DFT results

## Ag8Cu (P-31m), (0001) surface, 13.9 Å film
HSE03 results
near-Fermi-level density of states (DOS, window half-width ≈ 0.2 eV): 0.288 states/eV per atom

## Mo3Nb2Ta (Cmmm)
r2SCAN results
near-Fermi-level density of states (DOS, window half-width ≈ 0.2 eV): 0.665 states/eV per atom

## (100) Zn2Rh2Mg surface (P4/mbm), t_film = 13.8 Å
MS-PBEl results
near-Fermi-level density of states (DOS, window half-width ≈ 0.2 eV): 0.431 states/eV per atom

## Co2ScBSi (I4mm)
vdW-DF2 results
near-Fermi-level density of states (DOS, window half-width ≈ 0.2 eV): 0.399 states/eV per atom

## (100) Ni5Pt2Co2 surface (C2/m), t_film = 10.2 Å
HSE06 results
near-Fermi-level density of states (DOS, window half-width ≈ 0.2 eV): 0.238 states/eV per atom
spin polarization near EF: -19.01 %
max. atomic spin moment ms: 2.338 μB

## (10-10) Ag3Y3Si2Ge surface (P-62m), t_film = 18.1 Å
MS-PBEl results
near-Fermi-level density of states (DOS, window half-width ≈ 0.2 eV): 0.230 states/eV per atom

## (100) NiSrGeN surface (P4/nmm), t_film = 3.8 Å
r2SCAN results
remark: doubtful
near-Fermi-level density of states (DOS, window half-width ≈ 0.2 eV): 0.342 states/eV per atom

## (111) Rh3Cr surface (Pm-3m), t_film = 4.3 Å
r2SCAN results
remark: doubtful
near-Fermi-level density of states (DOS, window half-width ≈ 0.2 eV): 1.190 states/eV per atom
spin polarization near EF: 48.98 %
max. atomic spin moment ms: 3.259 μB

## (100) W2P3 surface (C2/m), t_film = 10.4 Å
r2SCAN results
near-Fermi-level density of states (DOS, window half-width ≈ 0.2 eV): 0.403 states/eV per atom

## (110) Ga5PtRh4 surface (P4/mmm), t_film = 4.1 Å
r2SCAN results
remark: doubtful
near-Fermi-level density of states (DOS, window half-width ≈ 0.2 eV): 0.459 states/eV per atom

## (100) V7Si surface (I4/mmm), t_film = 6.3 Å
HSE06 results
near-Fermi-level density of states (DOS, window half-width ≈ 0.2 eV): 0.963 states/eV per atom

## MgHfZrZn (P4mm), (110) surface, 8.7 Å film
EV93 results
near-Fermi-level density of states (DOS, window half-width ≈ 0.2 eV): 0.886 states/eV per atom

## (001) MnP-type NiSi surface (Pnma), t_film = 5.5 Å
r2SCAN results
near-Fermi-level density of states (DOS, window half-width ≈ 0.2 eV): 0.588 states/eV per atom

## (100) CuIrMg3 surface (Cmcm), t_film = 6.7 Å
PBEsol results
remark: doubtful: the cell's symmetry or starting geometry may have kept it from a lower structure
near-Fermi-level density of states (DOS, window half-width ≈ 0.2 eV): 0.471 states/eV per atom

## In3Al2P5 (C2/m), (110) surface, 14.1 Å film
HSE06 results
near-Fermi-level density of states (DOS, window half-width ≈ 0.2 eV): 0.294 states/eV per atom

## ZrTiMo2C4 (C2/m), (010) surface, 7.7 Å film
r2SCAN results
near-Fermi-level density of states (DOS, window half-width ≈ 0.2 eV): 0.558 states/eV per atom